crystal, space group, method, result, expt.
delafossite copper(I) ferrite, R-3m, r2SCANh, calculated direct band gap 1.70 eV; ρ 5.56 g/cc; energy relative to competing phases 16 meV/atom, "density = 5.41 g/cm³ (delafossite, natural mineral)"
MnP4O11, P2_1/c, r2SCAN+U, shear modulus of elasticity 26 GPa; E-modulus 64 GPa, -